K3NaAg2SbBi in Pm, Pm order with 52% unlike pairs by MS-B86bl (remark: doubtful: it includes the strain energy of another functional's geometry) -> energy relative to the Pm order with 48% unlike pairs 2.736 meV/atom